First-principles data

Compound	Symmetry	Theory	Result
GaSnO(BO3)	Pnma	DFT-r2SCAN	calculated density 5.17 g cm⁻³; energy above the lowest-energy combination of other phases -18 meV per atom; cohesive energy Ec 5.47 eV atom⁻¹
trigonal SrInSnH	P3m1	r2SCAN+rVV10	calculated density 5.50 g cm⁻³; energy above the lowest-energy combination of other phases -2 meV per atom; cohesive energy Ec 3.10 eV atom⁻¹
Zr6GaC4	P63/mmc	DFT-r2SCAN	calculated density 6.38 g cm⁻³; energy above the lowest-energy combination of other phases 39 meV per atom; cohesive energy Ec 7.02 eV atom⁻¹; Fermi-level density of states 0.19 per eV per atom
monoclinic Fe₃NiAs₄	Pm	r2SCAN+rVV10	calculated density 7.89 g cm⁻³; energy above the lowest-energy combination of other phases 28 meV per atom; cohesive energy Ec 4.15 eV atom⁻¹; Fermi-level density of states 0.22 per eV per atom